DFT results

At the LDA level, substitutional Bi on the Ge site (Bi_Ge) (site 2 of 6) in PbSi5Ge6 (P3m1) (1 in 18) shows a density of states N(E) averaged over approximately E_F ± 0.4 eV of 0.260 states/eV per atom.